Computed values

formula	case	functional	remark	result
unsupported (001) nanosheet comprising 6 cationic layers of t-HfO2 (P42/nmc)	Miller indices referred to a 3.6 × 3.6 × 5.2 Å cell, 2 NH3 adsorbed per 25 Å² surface cell on each side	r²SCAN+rVV10	not checked against measurements; it may have no barrier to the lower form; only metastable	cation Bader charge averaged over cation layer 1 on both sides (layer 1 = outermost) 2.61 e; cation Bader charge averaged over cation layer 2 on both sides (layer 1 = outermost) 2.66 e; cation Bader charge averaged over cation layer 3 on both sides (layer 1 = outermost) 2.66 e
a free-standing (10-10) film of 6 cation layers cut from wurtzite (P63mc) ZnO	at +2% biaxial strain, bare	r²SCAN+rVV10	not checked against measurements	cation Bader charge averaged over cation layer 1 on both sides (layer 1 = outermost) 1.25 e; cation Bader charge averaged over cation layer 2 on both sides (layer 1 = outermost) 1.26 e; cation Bader charge averaged over cation layer 3 on both sides (layer 1 = outermost) 1.26 e
a free-standing (001) film of 4 cation layers cut from monoclinic (P21/c) Hf0.5Zr0.5O2	Hf and Zr in alternate planes, with 2 H2O taken up on each face per 27 Å² cell	r²SCAN+rVV10	not checked against measurements; sensitive to the arrangement of H	mean Bader charge of the cations in cation layer 1 from the higher-vacuum-level face 2.66 e; mean Bader charge of the cations in cation layer 2 from the higher-vacuum-level face 2.66 e; mean Bader charge of the cations in cation layer 3 from the higher-vacuum-level face 2.66 e; mean Bader charge of the cations in cation layer 4 from the higher-vacuum-level face 2.66 e
self-standing CeO2(111) film of 5 cationic layers derived from the bulk Fm-3m fluorite structure	H2O coverage of 1 per 51 Å² on each side	r²SCAN+rVV10	not checked against measurements	cation Bader charge averaged over cation layer 1 on both sides (layer 1 = outermost) 2.37 e; cation Bader charge averaged over cation layer 2 on both sides (layer 1 = outermost) 2.39 e; cation Bader charge averaged over cation layer 3 on both sides (layer 1 = outermost) 2.39 e